Simulation summary

According to PET-MAD, anharmonic (SCPH), on a structure that the potential relaxed and DFT didn't, Hf₂NbIn (P4/mmm, No. 123) (temperature: 300) has a static frequency of the softest supercell mode at 300 K from SCPH with an MLIP of 28 cm⁻¹, a static frequency of the softest cell-doubling mode at 300 K (SCPH, machine-learned potential) of 52 cm⁻¹, a degree of anharmonicity at 300 K with zero-point vibrations included (SCPH, ML potential) of 0.15, a vibrational free energy F_vib at T = 300 K (SCPH, ML potential) of -47.8 meV atom⁻¹, an onset temperature of phonon stability (SCPH, ML potential) of 0.0 K and an anharmonicity measure σ^A at 300 K without zero-point motion (SCPH, machine-learned potential) of 0.15.
At the PET-MAD, anharmonic (SCPH), on a structure that the potential relaxed and DFT didn't level, BaPd2InSn (P4/nmm) (temperature: 300) shows a static frequency of the softest supercell mode at 300 K from SCPH with an MLIP of 12 cm⁻¹, a static frequency of the softest cell-doubling mode at 300 K (SCPH, machine-learned potential) of 12 cm⁻¹, a degree of anharmonicity at 300 K with zero-point vibrations included (SCPH, ML potential) of 0.32, a vibrational free energy F_vib at T = 300 K (SCPH, ML potential) of -64.3 meV atom⁻¹, an onset temperature of phonon stability (SCPH, ML potential) of 70 K and an anharmonicity measure σ^A at 300 K without zero-point motion (SCPH, machine-learned potential) of 0.31.
At the PET-MAD, anharmonic (SCPH), on a structure that the potential relaxed and DFT didn't level, BiCd4O(BO3)3 (Cm) (temperature: 300) shows a static frequency of the softest supercell mode at 300 K from SCPH with an MLIP of -34 cm⁻¹, a static frequency of the softest cell-doubling mode at 300 K (SCPH, machine-learned potential) of -4 cm⁻¹, a lowest static optical phonon frequency at Γ, if that mode is polar (SCPH, ML potential, 300 K) of -34 cm⁻¹, a degree of anharmonicity at 300 K with zero-point vibrations included (SCPH, ML potential) of 0.27 and an anharmonicity measure σ^A at 300 K without zero-point motion (SCPH, machine-learned potential) of 0.28.